adsorbed O atom on Br-precovered Mo(110), Br precoverage 6.2 × 10¹⁴ cm⁻² (surface cell area 1.12 nm²) was studied in RPBE//rev-vdW-DF2 (remark: the same calculation in rev-vdW-DF2 missed its lab check on clean surfaces), where its formation energy (reference species: H2O(g), H2(g)) equals -1.14 eV and its shift in adsorption energy vs. the clean surface (positive if weaker) equals 0.27 eV.
Within DFT-r2SCAN, substitutional Cl at the O site in low-density amorphous InGaZnO4 (ρ = 5.24 g/cm³) (for EF at the conduction band minimum and ½Cl2 and ½O2 reservoirs, at the oxygen site formerly bound to gallium at 1.82 and 1.89 Å and zinc at 2.03 Å) (remark: a learned potential made the glass; not checked against measurements; one site in one model) is found to have an E_f (q = +1) of 0.95 eV and an E_f (q = -1) of 2.01 eV.
NH2 coadsorbed with acac on Ru(0001) (acac preadsorbed at 1.9 nm⁻²) (1.59 nm² cell, acac: acetylacetonate) was studied in rev-vdW-DF2 (remark: this method missed its lab check on clean surfaces), where its formation energy (reference species: NH3(g), H2(g)) equals -0.73 eV.